Simulation summary

P-on-In defect near the interface of Al2O3 on an In-terminated InP(001) substrate (0.4 Å from interface 1 toward the InP bulk, top cation-terminated (001) InP/Al2O3 boundary, bonds to 3 O + 2 P) was studied in DFT-r2SCAN (remark: one site in one model; shallow levels aren't counted; includes a wider rearrangement of the stack; a charge may be bound only by the small cell), where its equilibrium trap charge state with the Fermi level at Ev of InP equals 2 e and its charge state with the lowest formation energy for EF at the CBM of InP equals 0.00 e.